First-principles data

Task: estimate the r2SCAN+rVV10 result for one O2 molecule on free-standing monolayer 1H-MoS2 with a vacancy of one Mo and three of its S neighbours (cut from the upper face) (in its physisorption potential well on the upper side) (remark: the defect has reconstructed, with an atom moved to another site; the molecule can also react with the sheet).
Answer: molecular O-O bond length 1.225 Å, largest sheet-atom displacement 0.02 Å and net spin moment 2 μ_B